Calculated properties

MgCdZn2Te4 (space group I-42m) by HSEsol → calculated direct gap E_g^dir 2.16 eV, calculated electronic band gap E_g with SOC included 1.86 eV, calculated density 5.27 g/cc, energy above the lowest-energy combination of other phases 15 meV atom⁻¹
K2NiF4-type Ca₂SiO₄ (space group I4/mmm) by hybrid DFT (HSE06) → calculated direct gap E_g^dir 6.95 eV